{"formula": "6H-SiC", "sg": "P63mc", "case": "started as P63mc", "xc": "non-SCC DFTB (tight binding)", "relative energy E_rel (reference: R3m structure) [meV atom⁻¹]": -0.35}